First-principles data

Crystal, Case, Theory, Remark, "Energy of incorporation, negative when favorable [eV]"
biaxially strained (−1.5%) clean Si(001)-(2×1), "reaction Sb (adatom) + Si (top layer) → Sb (top layer) + Si (adatom) (incorporation of an adatom), 2.29 nm² cell", r2SCAN+rVV10, not checked against measurements, -0.34
clean AlN (11-20) facet, "reaction Mg (adatom) + Al (top layer) → Mg (top layer) + Al (adatom) (incorporation of an adatom), 1.07 nm² cell", HSE06-D3(BJ)//r2SCAN+rVV10, not checked against measurements, 0.64